DFT results

L12 CrPd₃ (uniaxial strain ∥ [001]: -1.5%) was studied in MS0, where its magnetic moment equals 0.0 μB per atom.
YTiN2 (R-3m) was studied in PBEsol, where its lowest zone-centre optic mode frequency (negative when imaginary) equals 174.3 1/cm, its phonon contribution to the basal-plane electrical resistivity at 300 K equals 19.30 μΩ·cm, its phonon contribution to the c-axis resistivity at 300 K equals 14.34 μΩ·cm, its λ equals 0.465 and its electron mean free path λ (300 K) equals 6.608 nm.
CsBa₂F₅ (I4/mmm) was studied in rev-vdW-DF2, where its V/N equals 22 Å³ per atom.
Within AM05, TaRh₂ (Cmcm) is found to have a density of states within about 0.2 eV of the Fermi energy of 0.665 states/eV per atom.